When a nitrogen–silicon divacancy (VN–VSi) in sinoite (N2OSi2) (charge +1, spin 1, about C1 symmetry, nucleus: Si with 1 O at 1.61 Å and 3 N at 1.70 to 1.95 Å, 6.61 Å from the atom with the most spin) is calculated with hybrid DFT (HSE06) (remark: the isotropic part lacks core polarization), the principal ²⁹Si hyperfine value (smallest in size) is -5.34 MHz, the principal ²⁹Si hyperfine value (middle in size) is -5.79 MHz and the principal ²⁹Si hyperfine value (largest in size) is -9.32 MHz.
When the Ga–Ga complex (GaSi–GaSi) in c-Si (charge -1, spin 1/2, about D3d symmetry, nucleus: Si with 4 Si at 2.36 Å, 6.54 Å from the atom with the most spin, mean of 6 alike) is calculated with hybrid DFT (HSE06) (remark: the isotropic part lacks core polarization), the principal ²⁹Si hyperfine value (smallest in size) is 0.07 MHz, the principal ²⁹Si hyperfine value (middle in size) is 0.07 MHz and the principal ²⁹Si hyperfine value (largest in size) is -0.97 MHz.
When interstitial Ti in 4H-SiC in P63mc (4H polytype, charge 0, spin 1, about Cs symmetry, nucleus: Si with 4 C at 1.87 to 1.98 Å and 1 Ti at 2.40 Å, 2.4 Å from the atom with the most spin) is calculated with hybrid DFT (HSE06) (remark: the ground state is unsure; the isotropic part lacks core polarization), the principal ²⁹Si hyperfine value (smallest in size) is 13.6 MHz, the principal ²⁹Si hyperfine value (middle in size) is 16.1 MHz and the principal ²⁹Si hyperfine value (largest in size) is 17.2 MHz.
When the B interstitial (B_i) in zincblende Si0.5Ge0.5 (an ordered alloy, charge 0, spin 1/2, about Cs symmetry, nucleus: Si with 1 B at 1.96 Å and 3 Ge at 2.38 to 2.47 Å, 2.92 Å from the atom with the most spin) is calculated with hybrid DFT (HSE06) (remark: this charge is never the stable one; the isotropic part lacks core polarization), the principal ²⁹Si hyperfine value (smallest in size) is -59.4 MHz, the principal ²⁹Si hyperfine value (middle in size) is -59.9 MHz and the principal ²⁹Si hyperfine value (largest in size) is -61.4 MHz.